{"compound": "Li4Ca3(CO3)5", "space_group": "C2", "method": "r2SCAN meta-GGA", "magnetic moment per atom [μ_B/atom]": 0.00}
{"compound": "AuSiAs", "space_group": "P213", "method": "GGA-PBE", "magnetic moment per atom [μ_B/atom]": 0.00}
{"compound": "Al₂VO₄(PO₄)", "space_group": "C2", "method": "PBE0", "magnetic moment per atom [μ_B/atom]": 0.00}
{"compound": "Tl₂P₂S₆", "space_group": "Immm", "method": "optB86b-vdW", "magnetic moment per atom [μ_B/atom]": 0.00}
{"compound": "CaMgTi₂O₆", "space_group": "R3", "method": "r2SCAN meta-GGA", "magnetic moment per atom [μ_B/atom]": 0.00}
{"compound": "Sc4Se4S", "space_group": "I4/m", "method": "r2SCAN meta-GGA", "magnetic moment per atom [μ_B/atom]": 0.00}
{"compound": "ThTe2S", "space_group": "P21/m", "method": "r²SCAN+rVV10", "magnetic moment per atom [μ_B/atom]": 0.00}
{"compound": "YRh₅", "space_group": "P6/mmm", "method": "GGA-PBEsol", "magnetic moment per atom [μ_B/atom]": 0.00}
{"compound": "MgZnAsF", "space_group": "Cmcm", "method": "r²SCAN+rVV10", "magnetic moment per atom [μ_B/atom]": 0.00}
{"compound": "BaB₂C₆", "space_group": "Cccm", "method": "r2SCAN meta-GGA", "magnetic moment per atom [μ_B/atom]": 0.00}
{"compound": "Ti₃Mo", "space_group": "Fm3̄m", "method": "GGA-PBE", "magnetic moment per atom [μ_B/atom]": 0.52}
{"compound": "RbAu2Zn3", "space_group": "P6/mmm", "method": "r2SCAN meta-GGA", "magnetic moment per atom [μ_B/atom]": 0.00}
{"compound": "SrReCdH₇", "space_group": "Imm2", "method": "r2SCAN meta-GGA", "magnetic moment per atom [μ_B/atom]": 0.00}
{"compound": "CsTh₂S₆", "space_group": "Immm", "method": "r²SCAN+rVV10", "magnetic moment per atom [μ_B/atom]": 0.00}
{"compound": "NiGaGe", "space_group": "F-43m", "method": "r2SCAN meta-GGA", "magnetic moment per atom [μ_B/atom]": 0.00}
{"compound": "MgNiGe₂", "space_group": "Pbam", "method": "r2SCAN meta-GGA", "magnetic moment per atom [μ_B/atom]": 0.00}
{"compound": "BaSmCuFeO5", "space_group": "P4mm", "method": "r2SCAN meta-GGA", "remark": "4f moments left out", "magnetic moment per atom [μ_B/atom]": 0.00}
{"compound": "PbSnSeS", "space_group": "P4/nmm", "method": "rev-vdW-DF2", "magnetic moment per atom [μ_B/atom]": 0.00}
{"compound": "Ca2PtTe", "space_group": "Fm-3m", "method": "r2SCAN meta-GGA", "magnetic moment per atom [μ_B/atom]": 0.00}
{"compound": "Ti3Te2", "space_group": "I4/mmm", "method": "r²SCAN+D4", "magnetic moment per atom [μ_B/atom]": 0.00}
{"compound": "ScNb₃O₆", "space_group": "Cm", "method": "r2SCAN meta-GGA", "magnetic moment per atom [μ_B/atom]": 0.00}
{"compound": "GaF₂", "space_group": "Cmc2₁", "method": "r2SCAN meta-GGA", "magnetic moment per atom [μ_B/atom]": 0.00}
{"compound": "PrRu₂B₂", "space_group": "Fddd", "method": "r2SCAN meta-GGA", "remark": "4f moments left out", "magnetic moment per atom [μ_B/atom]": 0.00}
{"compound": "Ni₃Al₄", "space_group": "P4/mmm", "method": "r2SCAN meta-GGA", "magnetic moment per atom [μ_B/atom]": 0.00}
{"compound": "Li₂CaHfO₄", "space_group": "I4̄m2", "method": "r2SCAN meta-GGA", "magnetic moment per atom [μ_B/atom]": 0.00}
{"compound": "NaAuS₂", "space_group": "P4/mbm", "method": "r2SCAN meta-GGA", "magnetic moment per atom [μ_B/atom]": 0.00}
{"compound": "BiAsO4", "space_group": "I41/a", "method": "HSE06 hybrid DFT", "magnetic moment per atom [μ_B/atom]": 0.00}
{"compound": "PbBiTeI₃", "space_group": "P3m1", "method": "vdW-DF3-opt2", "magnetic moment per atom [μ_B/atom]": 0.00}
{"compound": "Sc₂H₃", "space_group": "P4̄m2", "method": "GGA-PBEsol", "magnetic moment per atom [μ_B/atom]": 0.00}
{"compound": "Ba2MgSi2O7", "space_group": "C2/c", "method": "r2SCAN meta-GGA", "magnetic moment per atom [μ_B/atom]": 0.00}
{"compound": "Hf₃Hg₂B₄", "space_group": "P3̄m1", "method": "DFT-LDA", "magnetic moment per atom [μ_B/atom]": 0.00}
{"compound": "Li2PdSn", "space_group": "Fm-3m", "method": "r2SCAN meta-GGA", "magnetic moment per atom [μ_B/atom]": 0.00}